| Compound | Space group | Case | Functional | Result |
|---|---|---|---|---|
| SiC | P63/mmc | (10-10) surface, 9.9 Å film | WC | D(E) averaged from about 0.2 eV below to about 0.2 eV above E_F 0.413 states/eV per atom |
| ordered AlP0.4As0.6 | I-4m2 | (100) surface plane, 4.0 Å film | r2SCAN+D4 | electron affinity χ 3.53 eV |
| GeBiSbTe4 | R3m | - | rev-vdW-DF2 | unit-cell parameter a 4.315 Å; lattice constant c 41.53 Å |
| WSiC2 | Pmn21 | - | MACE-MPA-0 (machine-learned potential) | bulk modulus 182 GPa |